Simulation summary

Q: What does r2SCAN+U give for CaV3O(PO4)3 (P21)?
A: The depth of the opposite-spin VBM below the overall VBM is 2.09 eV and the fully spin-polarised energy range at the bottom of the conduction band is 1.27 eV.

Q: What does r2SCAN+rVV10 give for monoclinic CeCsSe3Sn (P2_1/m)?
A: The depth of the opposite-spin VBM below the overall VBM is 0.85 eV and the fully spin-polarised energy range at the bottom of the conduction band is 0.03 eV.

Q: What does r2SCAN+U+rVV10 give for monoclinic Br6PuTi (C2/m)?
A: The depth of the opposite-spin VBM below the overall VBM is 1.43 eV and the fully spin-polarised energy range at the bottom of the conduction band is 0.84 eV.

Q: What does r²SCAN give for NaEuP4O12 (P21/c)?
A: The depth of the opposite-spin VBM below the overall VBM is 0.07 eV and the fully spin-polarised energy range at the bottom of the conduction band is 3.82 eV.